Computed values

gallium arsenide (GaAs), Ga-site Ag (Ag_Ga), charge -1, spin 1/2, about C1 symmetry, nucleus: As with 3 Ga at 2.40 to 2.43 Å and 1 Ag at 2.51 Å, 4.09 Å from the atom with the most spin
functional: HSE06 hybrid DFT
remark: sensitive to the k-mesh; the isotropic part lacks core polarization; in a test radical the isotropic part was over 25% off the all-electron value
principal ⁷⁵As hyperfine value (smallest in size): 2.24 MHz
principal ⁷⁵As hyperfine value (middle in size): 3.81 MHz
principal ⁷⁵As hyperfine value (largest in size): 63.4 MHz